| crystal | symmetry | system | method | remark | result |
|---|---|---|---|---|---|
| PdNiCo₂ | P4/nmm | - | GGA-PBEsol | doubtful | magnetocrystalline anisotropy K per atom (K > 0 for an easy axis) -0.025 meV/atom |
| ZnPt₄Fe | P4/mmm | (001) biaxial strain, ε = -1.5% | LDA | doubtful | magnetocrystalline anisotropy K per atom (K > 0 for an easy axis) 0.735 meV/atom; magneto-crystalline anisotropy energy (MAE) per volume (positive values favour an easy axis) 8.652 MJ/m³; energy relative to the unstrained structure 6.795 meV/atom |